interstitial H in amorphous In-Ga-Zn oxide (In:Ga:Zn = 2:1:1), 171-atom sample no. 8, Fermi level at the conduction band minimum, against ½H2 | r2SCAN (remark: a learned potential made the glass; the activation energy is too high, to judge by measurements) | lowest formation energy plus long-range migration barrier (charge +1): -0.02 eV
the reaction star-C4* → CCC* + C* on Ir(111), star-C4: three bare carbon atoms around a fourth | harmonic transition-state theory on RPBE//rev-vdW-DF2 | log10 of the forward rate constant in s⁻¹ (200 °C): 5.4 | log10 of the forward rate constant in s⁻¹ (300 °C): 6.8 | log10 of the forward rate constant in s⁻¹ (400 °C): 7.8 | log10 of the backward rate constant in s⁻¹ (300 °C, per site at unit coverages): 3.9
the gas-phase dissociation Zn(OH)2 → Zn(OH) + OH | PBE0-D3(BJ)//ωB97X-D3(BJ) (remark: not checked against measurements) | bond dissociation energy at 0 K: 4.05 eV
breakup of surface-bound SiI2N(CH3)2 into surface-bound SiIN(CH3)2 and I fragments on (021)-oriented, Si-terminated C49 TiSi2 (crystal axes chosen so that a < c < b) | optB88-vdW//rev-vdW-DF2 (remark: the same calculation in rev-vdW-DF2 missed its lab check) | activation barrier from the adsorbed reactant: 0.18 eV
amorphous SiBCN with 8 at.% H (Si28B24N54C8H10 model), reaction B-N + H2O → B-OH + H-N of one molecule with one B-N bond, for one 1.45 Å bond chosen for a low-energy transition state, attacked B bonded to 3 N, leaving N bonded to 1 H and 2 B at 104° and 118° to that bond | r2SCAN on r2SCAN+rVV10 geometries (remark: the same calculation in r2SCAN+rVV10 missed its lab check on reaction energies; the glass is a bond-switching model; this glass's gap and easiest reactions may be those of defects; the attacked bond doesn't fully break) | reaction energy (from the free gas and the empty glass, negative if favourable): -1.93 eV
suspended 8-cation-layer-thick TiO2 membrane cut parallel to the (100) plane of anatase (I41/amd), double-sided adsorption, 2 H2O per side per (2×1) cell of 72 Å² | one-shot HSE06 on r2SCAN+rVV10 orbitals and geometries (remark: not checked against measurements; sensitive to the arrangement of H; one-shot gaps come out too wide in this compound; the k-mesh can miss a band edge) | electron affinity (mean of both faces): 3.47 eV | calculated band gap (counting any surface states): 4.3 eV
beta-silicon nitride, Sb on the N site (Sb_N), N site, CN = 3 (Si), d_avg = 1.74 Å, M = 1 μB (q = -1), 0 μB (q = -2), metastable at q = -2 | r2SCAN + one-dimensional multiphonon theory with HSE06 coupling (remark: it has rearranged away from the named sites; one charge is never the lowest (negative U); such values missed their lab check badly, and real capture can be far faster) | direct multiphonon capture cross-section at 300 K (electron capture at charge -1): 4.5e-17 cm²
bare W(110), reaction Hf(MeCp)2Me(OMe) → Hf(MeCp)2(OMe)* + Me* (Hf(MeCp)2Me(OMe) = methoxo(methyl)bis(methylcyclopentadienyl)hafnium) at a full inhibitor layer of (dimethylamino)trimethylsilane (bound by SiMe3(NMe2) → SiC5H14N* + ½ H2; 2.0 per nm²), less one molecule per cell,, 1.48 nm² cell | optB88-vdW//r2SCAN+rVV10 (remark: not checked against measurements) | reaction energy (from the separated reactants to the adsorbed products): -1.57 eV
Ru(0001) surface with a 1/4 ML p(2×2) oxygen adlayer in hcp hollow sites, C atom (in C10H9Ru; bonded to H, 2 C and Ru; one of 8 alike) of the adsorbed product of the step RuCp2 → C10H9Ru* + H* (RuCp2 dissociates at a C-H bond of a ring), at a coverage of 0.99/nm² | r2SCAN ΔSCF on r2SCAN+rVV10 geometries (remark: its lab check passed, but had no case like this; the product may have lower forms; the hole is probably overscreened in this small cell; a charge-transfer final state, so the main line may lie higher) | core-level C 1s binding energy (from the Fermi level, calibrated to one measured line): 284.75 eV
isolated neutral Li–V atom pair, lowest electronic state found, unrestricted calculation | scalar-relativistic r2SCAN | net number of unpaired spins (1.3 Å apart): 6 | net number of unpaired spins (1.4 Å apart): 6 | net number of unpaired spins (1.5 Å apart): 6 | net number of unpaired spins (1.6 Å apart): 6 | net number of unpaired spins (1.8 Å apart): 4 | net number of unpaired spins (2 Å apart): 4
Hf2Si (space group I4/mcm) | r2SCAN + SOC (remark: not checked against measurements) | squared Drude plasma energy (along a): 7.59 eV² | squared Drude plasma energy (along c): 21.2 eV²
isolated neutral Co–Y atom pair, lowest state found, head-on (180° c.m. scattering), c.m. energies | scalar-relativistic MP2 (remark: not checked against measurements; far from CCSD(T), as second order isn't enough) | distance of closest approach (at 30 eV): 1.196 Å
a-InGaZnO4 model prepared by cooling at 270 K/ps, O atom (bonded to 2 In and 1 Ga; 3.82 Å from the defect) at an O vacancy holding one H (charge +1; as H on metal; the missing O was bonded to 2 In and 2 Zn; nearest metals Zn at 2.0 Å, Zn at 2.0 Å, In at 2.1 Å, Zn at 3.2 Å and Ga at 3.3 Å) | r2SCAN (remark: not checked against measurements; a learned potential made the glass; includes a lasting rearrangement of the glass; without the cell's charged background, about 0.2 eV higher per unit of positive charge; with the core hole its sign may differ) | initial-state O 1s binding-energy shift (relative to its element's mean in the defect-free film): 0.36 eV | initial-state O 1s binding-energy shift (relative to the same atom without the defect): -0.08 eV
H-occupied O vacancy in amorphous In-Ga oxide with In:Ga = 1:1, charge: 0, H–In bonds: 1.77 Å and 1.91 Å, nearest O to H: 2.34 Å | r2SCAN (remark: a learned potential made the glass) | Bader charge of H: -0.43 e
an extra Mg atom in hydrogenated amorphous silicon, with 10% H, charge +2, mean over cells' lowest sites | r2SCAN (remark: a learned potential made the glass) | net spin moment: 0 μB
the gas-phase reaction CH2F2 → CH2F + F | PBE0-D3(BJ) (remark: not checked against measurements) | reaction enthalpy at 298 K: 485.0 kJ/mol | reaction entropy at 298 K and 1 bar: 143 J/(mol K)
vacuum-separated Hf0.5Zr0.5O2 (-101) slab containing 8 cation layers and constructed from the monoclinic structure (space group P21/c), Hf and Zr planes interleaved one by one, +1.5% applied biaxial strain, both faces bare | r2SCAN+rVV10 (remark: not checked against measurements) | mean bond length in cation layer 1 (counted from the surface, mean of both faces): 2.042 Å | mean bond length in cation layer 2 (counted from the surface, mean of both faces): 2.141 Å | mean bond length in cation layer 3 (counted from the surface, mean of both faces): 2.170 Å | mean bond length in cation layer 4 (counted from the surface, mean of both faces): 2.141 Å
model native oxide of W: a-WO3, 4.1 OH nm⁻², reaction butanal → C4H7O* + H* (as an enolate), lateral cell area: 1.46 nm² | rev-vdW-DF2//r2SCAN+rVV10 (remark: r2SCAN+rVV10 missed its lab check on barriers; a lower path may exist; one patch of a glass that a learned potential made) | activation barrier (from the adsorbed state): 1.29 eV | transition-state energy (relative to the separated reactants): 0.30 eV
Ga2O3 in the amorphous phase, hydroxyl's O at interstitial H (charge -1; with two electrons trapped on metals) | r2SCAN ΔSCF (remark: a learned potential made the glass; without the cell's charged background, about 0.2 eV higher per unit of positive charge; most sites include a lasting rearrangement of the glass; most sites are probably less stable than at charge +1) | core-level O 1s binding-energy shift (relative to its element's mean in the defect-free film, mean over 16 sites): 0.64 eV | core-level O 1s binding-energy shift (relative to its element's mean in the defect-free film, lowest of 16 sites): -0.17 eV | core-level O 1s binding-energy shift (relative to its element's mean in the defect-free film, highest of 16 sites): 1.93 eV
amorphous 2:2:1 indium-gallium-zinc oxide, O atom (bonded to 2 In and 1 Ga; 3.69 Å from the defect) at interstitial H (charge -1; as H on metal; nearest metals Ga at 1.6 Å, In at 2.5 Å, Zn at 3.3 Å, Zn at 3.3 Å and In at 3.3 Å) | HSE06 on r2SCAN geometries (remark: such values missed their lab check; a learned potential made the glass; usually not the lowest form at this charge; the sign means little, as η is near 1) | quadrupole coupling C_Q of ¹⁷O: 4.60 MHz
rutile SnO2 (space group P42/mnm), Ti on Sn's site, charge +1, spin 1/2, about C2v symmetry, nucleus: Sn with 6 O at 2.05 to 2.10 Å, 4.76 Å from the atom with the most spin | r2SCAN on HSE06 geometries (remark: the isotropic part lacks core polarization) | isotropic ¹¹⁹Sn hyperfine coupling a: 18.6 MHz | axial ¹¹⁹Sn hyperfine coupling b (A∥ = a + 2b): 0.47 MHz
amorphous In-Ga-Zn oxide (In:Ga:Zn = 1:3:6), O atom (bonded to 1 Ga and 2 Zn; 3.12 Å from the defect) at interstitial H (charge -1; as H on metal; nearest metals Ga at 1.6 Å, Zn at 1.9 Å, Zn at 2.6 Å, Ga at 2.7 Å and Ga at 3.1 Å) | HSE06 on r2SCAN geometries (remark: such values missed their lab check; a learned potential made the glass; usually not the lowest form at this charge) | quadrupole coupling C_Q of ¹⁷O: 5.36 MHz
gas-phase dissociation BHMeCl → BHMe + Cl | ωB97M-V//ωB97X-D3(BJ) (remark: not checked against measurements) | bond dissociation energy at 0 K: 5.42 eV
trigonal In3 Pd2 (space group P-3m1), r2SCAN-relaxed structure | HSE06 + Boltzmann transport with a constant mean free path (remark: the same calculation in r2SCAN missed its lab check) | apparent carrier density from the size of the mean Hall coefficient at 295 K: 2.73 ×10²² cm⁻³ | Hall mobility at 295 K per nm of mean free path: 1.57 cm²/(V s)